First-principles data

HISS gives an arsenic atom occupying an oxygen lattice site in zincite (ZnO) (μ<sub>tot</sub>(q = 0) = 1 μB, μ<sub>tot</sub>(q = -1) = 0 μB) (remark: such values missed their lab check) an emission width at 0 K (hole capture at charge -1) of 0.39 eV.
HSE predicts that a complex of a titanium atom occupying an aluminum lattice site and a silicon atom occupying an aluminum lattice site in 2H-AlN (charge +1, spin 1/2, about C1 symmetry, nucleus: Ti with 4 N at 1.95 to 2.06 Å, part of the defect and with the most spin) (remark: transition-metal guests' couplings missed their lab check; the orbital term is left out, and may be large) has an axial ⁴⁷Ti hyperfine coupling b (A∥ = a + 2b) of 15.9 MHz.
B2GP-PLYP-D3(BJ)//ωB97X-D3(BJ) predicts that gaseous Mn(OH)(acac)⁻ (quintet, anion of: (acetylacetonato)(hydroxo)manganese) has an electronic energy of the septet relative to the quintet of 0.16 eV.
HSE06 on r²SCAN geometries gives an In atom (with a share of the trapped electrons; neighbours O at 2.07, 2.22, 2.23 and 2.34 Å; H at 1.70 Å; nearest metal Ga at 2.88 Å; 1.7 Å from the defect) at an O vacancy with one H 2.3 Å away (charge -1; as H on metal; the missing O was bonded to 4 In; the metals nearest to the vacant site are Ga at 1.6 Å, In at 2.2 Å, In at 2.3 Å, In at 2.6 Å and In at 3.7 Å) in amorphous indium-gallium oxide (3:1 In:Ga) (remark: such values missed their lab check, which had only other elements; a learned potential made the glass; it may ionize in a larger cell; metals trap two of the electrons, and in HSE06 such forms are almost never as stable as charge +1) a quadrupole coupling C_Q of ¹¹⁵In of -524 MHz and a field-gradient asymmetry η of 0.45.
r²SCAN predicts that an In atom (bonded to 6 O and 1 H; to 5 O without the defect; 2.39 Å from the defect) at an O vacancy with one H 4.2 Å away (charge -1; as H on metal; the missing O was bonded to 2 In and 1 Zn; the metals nearest to the vacant site are In at 1.6 Å, In at 1.8 Å, Zn at 2.2 Å, Zn at 2.6 Å and In at 3.4 Å) in amorphous InGaZnO<sub>4</sub> with a low mass density of 5.24 g cm⁻³ (remark: such values missed their lab check, which had only other elements; a learned potential made the glass; metals trap two of the electrons, and in HSE06 such forms are almost never as stable as charge +1) has a quadrupole coupling C_Q of ¹¹⁵In of -229 MHz and a field-gradient asymmetry η of 0.68.
LDA predicts that monoclinic (P21/c) Hf<sub>0.5</sub>Zr<sub>0.5</sub>O<sub>2</sub> where La occupies 3.12% of the cation sites and H occupies 1.56% of the anion sites (stress-free, Zr<sub>16</sub>Hf<sub>15</sub>LaO<sub>63</sub>H SQS supercell, one configuration) has a mean static permittivity (at fixed strain) of 18.8, a lowest principal static permittivity (at fixed strain) of 15.4, a middle principal static permittivity (at fixed strain) of 19.5 and a highest principal static permittivity (at fixed strain) of 21.4.
PBEsol on HSE06 geometries predicts that a complex of a silicon atom occupying an yttrium lattice site and a germanium atom occupying an yttrium lattice site in C-type Y<sub>2</sub>O<sub>3</sub> (charge +1, spin 1/2, on the Y site with 6 O at a mean 2.28 Å and the Y site with 6 O at a mean 2.28 Å, about C1 symmetry, nucleus: Y with 6 O at 2.25 to 2.37 Å, 3.79 Å from the atom with the most spin) (remark: this charge is never the stable one) has a net spin on the atom (in its Voronoi cell) of 0.008 electrons.
RPBE//rev-vdW-DF2 predicts that the reaction Si2Cl6* → SiCl2SiCl3* + Cl* on Si-terminated TaSi2(10-12) precovered with 15.7 F per nm² (1.53 nm² cell) (remark: the layer has a lower arrangement that the search missed; the barrier may be far too high, as the path may not begin at the reactant's lowest pose; the surface itself rearranges; counts from the reactant's rearranged layer; the top may be too high, as its layer is in a higher form than the reactant's; the search may have missed a lower arrangement of the layer; may include a further rebuilding of the surface; no saddle was found on the path) has an energy of the proposed path's top relative to the gas-phase reactant of 2.90 eV and an energy of the proposed path's top less that on the clean surface, both relative to the gas of 1.75 eV.
GGA-PBEsol predicts that a lone Pt atom adsorbed on Al(111) with both in-plane lattice constants expanded by 1.5% (remark: not checked against measurements; the adatom is metastable, as it's lower once it enters or rearranges the surface) has a hopping diffusion barrier in the easiest direction of 0.044 eV and a barrier for exchange with a surface atom of 0.053 eV.
DD-PBE0 on HSE06 geometries gives Ni on Ti's site in rutile TiO2 in P42/mnm (charge +1, spin 1/2, about C1 symmetry, nucleus: O with 3 Ti at 1.89 to 2.05 Å, 2.78 Å from the atom with the most spin, mean of 2 alike) (remark: this charge is never the stable one; the ground state is unsure) an isotropic ¹⁷O hyperfine coupling a of -3.95 MHz, an axial ¹⁷O hyperfine coupling b (A∥ = a + 2b) of -4.80 MHz, a quadrupole coupling eQVzz/h of ¹⁷O of 1.44 MHz and a net spin on the atom (in its Voronoi cell) of 0.027 electrons.
rev-vdW-DF2 gives Ru(chd) adsorbed on Al/Ru-terminated RuAl(110) (chd: 1,3-cyclohexadiene) a shortest bond from adsorbate Ru to surface Ru of 2.35 Å, a shortest bond from adsorbate Ru to surface Al of 2.63 Å, a longest Ru-C bond length within the adsorbate of 2.31 Å and a longest C-C bond length within the adsorbate of 1.54 Å.
transition-state theory with Eckart tunneling on ωB97M-V//ωB97X-D3(BJ) predicts that NbI<sub>5</sub> + SiH<sub>2</sub>Cl<sub>2</sub> → Nb(SiHCl<sub>2</sub>)I<sub>4</sub> + HI (silylation, gas phase) (remark: not checked against measurements) has a log10 of the reaction probability per collision (100 °C, high-pressure limit) of -19.0, a log10 of the reaction probability per collision (200 °C, high-pressure limit) of -16.3, a log10 of the reaction probability per collision (300 °C, high-pressure limit) of -14.5 and a log10 of the reaction probability per collision (400 °C, high-pressure limit) of -13.3.
PBEsol on HSE06 geometries predicts that a complex of a silicon atom occupying a hafnium lattice site and a gallium atom occupying a hafnium lattice site in HfZrO<sub>4</sub> in Pc (polar orthorhombic phase, Hf and Zr in alternate (001) planes, charge 0, spin 1/2, about C1 symmetry, nucleus: Ga with 4 O at 1.89 to 1.96 Å, part of the defect, 2.89 Å from the atom with the most spin) (remark: a lower, rearranged state exists) has a quadrupole coupling eQVzz/h of ⁶⁹Ga of 22.5 MHz and a net spin on the atom (in its Voronoi cell) of 0.000 electrons.
LDA gives polar orthorhombic (Pca21) Hf0.5Zr0.5O2 with Sr on 3.12% of the cation sites and compensating vacancies on 1.56% of the O sites ((111) film at -2% biaxial strain, one quasi-random Zr16Hf15SrO63 cell, uniform polarization reversal through the tetragonal structure) (remark: not checked against measurements; the tetragonal structure is distorted) a switching barrier of 52.0 meV per formula unit, an energy of the reversed state relative to the start, with the dopants left in place of 39.3 meV per formula unit and a spontaneous polarization (half the charge switched along c) of 54.4 μC/cm².
optB88-vdW on rev-vdW-DF2 geometries gives an ordered monolayer of the sulfonic acid C4H10O3S (R-SO3H → RSO3* + H*, R = butyl, H* on a surface anion) on clean MgO(100) surface (4.55 molecules per square nanometre, with 2 in the computational cell) (remark: this kind of calculation missed its lab check; such changes were mostly too negative) a change in work function on coating (the step in the vacuum level, with no band bending) of 1.34 eV.
optB88-vdW//rev-vdW-DF2 predicts that the step CH<sub>2</sub>NH<sub>2</sub>* → CH<sub>2</sub>* + NH<sub>2</sub>* on the (001) surface of η2-CuAl (b < c < a) with Al/Cu termination (remark: the same calculation in rev-vdW-DF2 missed its lab check) has an activation barrier from the adsorbed reactant of 1.51 eV.